Computed values

DFT-PBEsol predicts that the band of the O-H stretch of OH bonded to Si (one mode per cell) at the reacting site before the step O-H* + SiMe3(NMe2) → O-SiMe3* + HNMe2 on α-cristobalite SiO₂(101) with OSi(CH3)3 and OH surface densities of 2.4 and 2.4 nm⁻², respectively (supercell cross-section 1.6 nm²) (remark: not checked against measurements; one of several forms of this termination; rough, from few k-points) has a total in-plane IR intensity per cell (both components added) of 150 km/mol.